According to HSE06@PBE, monoclinic Zn2SeTe (#6) (-1.5% biaxial strain parallel to (001)) has a calculated min. direct gap of 1.894 eV. Measurements on unstrained ZnSe0.5Te0.5 (alloy, F-43m) find a band gap of 2.3 eV.
According to GGA-PBE, orthorhombic Al7PAs6 (#44) (+1% biaxial strain parallel to (001)) has an atomic volume of 23.4 Å³/atom.
At the GGA-PBEsol level, trigonal Ta5MoC3N3 (#156) (+2% [11-20] uniaxial strain) shows a DOS within ~0.4 eV of E_F of 0.359 states/eV per atom, a ΔE vs. the undeformed cell of 6.890 meV/atom and a uniaxial stress (tension positive) of 10.57 GPa.
According to r²SCAN, CdSnCuO3 (Pmm2) has an atomic volume of 17.7 Å³/atom.
At the GGA-PBE level, triclinic Hf3ZrO8 (#1) (-0.75% biaxial strain parallel to (001)) shows a direction-averaged hole mass m_h (harmonic mean) of 1.963 mₑ, a ΔE vs. the undeformed cell of 1.893 meV/atom and an average in-plane normal stress (+ tensile, − compressive) of -3.258 GPa.
At the PET-MAD-S 1.6 (machine-learned potential) level, monoclinic Au2InGaO4 (#12) (under uniaxial strain of -3% in the [001] direction, other dimensions fixed) shows a ΔE vs. the undeformed cell of 8.191 meV/atom and a uniaxial stress (tension positive) of -6.730 GPa.
At the GGA-PBEsol level, tetragonal Co9PtNi2 (#123) shows a DOS within ~0.4 eV of E_F of 1.106 states/eV per atom, a spin polarisation near the Fermi level of -62.74 % and a largest single-site spin moment (m_max) of 1.644 μ_B.
At the HSE06@PBE level, orthorhombic NaRb3H4 (#47) (under uniaxial strain of +1% in the [010] direction, other dimensions fixed) shows a calculated min. direct gap of 3.339 eV.
At the MACE-MPA-0 (machine-learned potential) level, orthorhombic AuTe2I (#51) (+3% biaxial strain parallel to (010)) shows a ΔE vs. the undeformed cell of 4.928 meV/atom and an average in-plane normal stress (+ tensile, − compressive) of 0.729 GPa.
According to GGA-PBEsol, orthorhombic Hf2ZrVN4 (#65) has a calculated band-gap energy of 0.00 eV.
At the r²SCAN level, trigonal In3Ga5N8 (#156) shows an atomic volume of 13.0 Å³/atom.
According to EAM (force field), hexagonal NiAg (#194) has a c44 of 28.47 GPa, a ν_H of 0.374, a longitudinal sound velocity v_l (polycrystalline) of 4.174 km/s, a S-wave velocity of the polycrystalline material of 1.875 km/s and a θ_D from elastic constants of 258.0 K.
According to PET-OMat-S (machine-learned potential), trigonal VSiCSn (#156) has a c11 of 79.41 GPa, a c12 of 26.27 GPa, a c13 of 44.82 GPa, a c33 of 219.9 GPa and a c44 of -41.24 GPa.
According to GGA-PBEsol, orthorhombic In2AlGaO6 (#44) has a crystallographic density D_x of 4.450 g cm⁻³, a mean nearest-neighbour (NN) spacing of 1.857 Å, a cell length a of 5.726 Å, a b-axis lattice constant of 6.298 Å, a lattice constant c of 8.740 Å and an average distance from the O site to its first coordination shell of 1.964 Å.
According to rev-vdW-DF2, Ge2Sc2Te5 (R3m) has an atomic volume of 28.8 Å³/atom.
At the GGA-PBE level, TiNbO4 (Cmmm) shows an E_f of -2.77 eV per atom.
According to PBE0@PBE, hexagonal zinc selenide (#180) has a calculated min. direct gap of 2.328 eV. Experiment gives ZnSe (F-43m) a band gap of 2.8 eV (0 K).
At the GGA-PBE level, hexagonal Mn2STe (#187) (shear strain of +1.2% between the [11-20] and [0001] directions) shows a largest single-site spin moment (m_max) of 3.928 μ_B, a ΔE vs. the undeformed cell of 0.127 meV/atom and a shear stress of 0.183 GPa.
According to GGA-PBEsol, orthorhombic HfMoS5 (#31) (at the lattice parameters of TiMoS5) has a DOS within ~0.4 eV of E_F of 0.460 states/eV per atom.
According to GGA-PBE, tetragonal CoFeN2 (#115) (+0.8% biaxial strain parallel to (001)) has a wavenumber of the lowest-lying optical phonon at the Brillouin zone centre (negative if imaginary) of 142.0 1/cm.
At the PBE0@PBE level, monoclinic Li5HfP3 (#15) (-0.8% biaxial strain parallel to (001)) shows a calculated min. direct gap of 2.592 eV.
According to GGA-PBE, Co3PdTe4 (P2/m) (-3.6% biaxial strain in the (100) plane, other dimensions held) (remark: doubtful) has a DOS within ~0.2 eV of E_F of 0.860 states/eV per atom, a ΔE vs. the undeformed cell of 42.76 meV/atom and an average in-plane normal stress (+ tensile, − compressive) of -10.96 GPa.
At the GGA-PBEsol level, rhombohedral GaAlO3 (#160) (+1% biaxial strain parallel to (0001)) shows a CBM effective mass of 0.30 mₑ.
At the GGA-PBE level, tetragonal Ba4Hf2ZrTiO12 (#107) (-1% [100] uniaxial strain) (remark: doubtful) shows a direction-averaged hole mass m_h (harmonic mean) of 1.250 mₑ.